First-principles data

When In3SCl (R3c) is calculated with r2SCAN+rVV10, the ρ is 4.53 g/cm3, the ΔE vs. competing phases is 272 meV/atom and the cohesive energy per atom is 2.88 eV atom⁻¹.
When C15 Bi$_2$K is calculated with DFT (r2SCAN), the total magnetic moment per atom is 0.00 μB per atom.